PBE predicts that a (11-20)-oriented surface of MgZnO2 (R-3m) (4.6 Å film) has an E_vac − EF of 4.5 eV. PBE gives the (001) surface of SrSi2 (P4332) (4.9 Å film) an E_vac − EF of 3.3 eV. PBE+D3(BJ) gives a sheet of HfSeTe (P3m1) (3 layers) (remark: doubtful) an E_vac − EF of 4.8 eV. PBE gives a (0 0 1)-oriented surface of BaNi2As2 (C2/m) (7.9 Å film) an E_vac − EF of 4.0 eV. AM05 predicts that a (1 0 0)-oriented surface of HfZrN (Cmmm) (7.5 Å film) has an E_vac − EF of 3.0 eV. LDA gives a thin (100)-oriented layer of CoNi3Si4 (about 8 Å thick (on the ordered crystal's own axes), with Sn for the outermost Si) an E_vac − EF of 4.8 eV. rev-vdW-DF2 predicts that a (1 1 0)-oriented surface of Ti2RuCu (P4/mmm) (8.6 Å film) has an E_vac − EF of 4.5 eV. r2SCAN gives the (010) surface of Hf2TiCN2 (Imm2) (9.0 Å film) an E_vac − EF of 2.6 eV. PBE gives a (1 1 0)-oriented surface of MnNiO2 (P4/mmm) (6.5 Å film) (remark: not the ground state) an E_vac − EF of 3.7 eV. PBEsol predicts that a (1 0 0)-oriented surface of RuNi2Si6 (I4/mmm) (5.8 Å film) has an E_vac − EF of 5.0 eV. LDA gives a (1 0 0)-oriented surface of Ga3SbS4 (I4/mmm) (5.5 Å film) an E_vac − EF of 4.5 eV. LDA gives the (11-20) surface of CuCrS2 (R3m) (6.9 Å film) an E_vac − EF of 4.9 eV. PBEsol gives a (0 1 0)-oriented surface of Ni2CuAl3 (Cmmm) (12.3 Å film) an E_vac − EF of 4.7 eV. LDA gives a (1 0 0)-oriented surface of CoPdGe (P4/nmm) (8.9 Å film) an E_vac − EF of 5.0 eV. PBE predicts that a (0 0 1)-oriented surface of MoAl12 (Im-3) (7.6 Å film) has an E_vac − EF of 4.1 eV. PBEsol gives the (010) surface of InGaSb2 (Cm) (11.6 Å film) an E_vac − EF of 4.3 eV.